DFT-PBEsol predicts that Cs2NaIrCl6 (space group Fm-3m, No. 225) has a mean electronic relative permittivity of 3.344, a long-wavelength refractive index (mean over directions) of 1.829 and a birefringence (extraordinary less ordinary index) of 0.000.
DFT-PBEsol predicts that Mo4WRu3 (space group P4/mmm, No. 123) has an energy of formation of 0.2 eV per atom.
DFT-r2SCAN predicts that CaYZn (space group Cm, No. 8) has a lattice constant a of 5.089 Å, a lattice constant b of 5.088 Å, a lattice constant c of 7.021 Å, a density of 3.809 g/cm³, a mean distance to the nearest neighbour of 3.077 Å and a mean distance from Y to its 4 nearest neighbours of 3.018 Å.
DFT-r2SCAN predicts that CuAl3P2Se2 (space group P-4m2, No. 115) (ε_biax = +1% in the (001) plane) has a strain normal to the (001) plane of -1.115 %.